Calculated properties

PdAuCoSn2 (space group P3m1); r2SCAN+rVV10; formation energy: -0.09 eV/atom
RhCu (space group Amm2); optB86b-vdW; formation energy: 0.10 eV/atom
magnesium oxide (space group R3m); MACE-MPA-0 (machine-learned potential); formation energy: -2.76 eV/atom [lab value: MgO (Fm-3m): formation enthalpy -603 kJ/mol (from combustion enthalpy of the element)]
Ba5OSe4 (space group Immm); SCAN+rVV10 (remark: doubtful: it includes the strain energy of another functional's geometry); formation energy: -2.35 eV/atom
Ta2NbC2Si (space group I4mm); vdW-DF3-opt2; formation energy: -0.37 eV/atom
Ta2NiAl3 (space group P63/mmc); rev-vdW-DF2; formation energy: -0.47 eV/atom
MgMoCl6 (space group R-3); optB88-vdW; formation energy: -1.50 eV/atom
BaSrRhGe (space group R3m); PBEsol; formation energy: -0.52 eV/atom